Simulation summary

DFT (PBEsol) run on SnLiCsBr4Cl2 (space group C2, No. 5), -2% (001) biaxial strain finished: strain energy per atom = 1.999 meV per atom, avg. in-plane stress (+ = tension) = -0.475 GPa
DFT (PBEsol) run on ThAg2K2S4 (space group C2/m, No. 12), uniaxial ε_[100] = +1.6%, ε⊥ = 0 finished: strain energy per atom = 1.609 meV per atom, uniaxial tensile stress (negative in compression) = 1.314 GPa
DFT (r2SCAN) run on Ba5Te3SSe (space group Cm, No. 8), applied [001]–[010] shear of +3.6% finished: strain energy per atom = 4.364 meV per atom, shear stress τ = 0.966 GPa
hybrid DFT (HSE06) run on In3Ni2 (space group P-3m1, No. 164), +2% (11-20) biaxial strain (remark: doubtful) finished: strain energy per atom = 7.456 meV per atom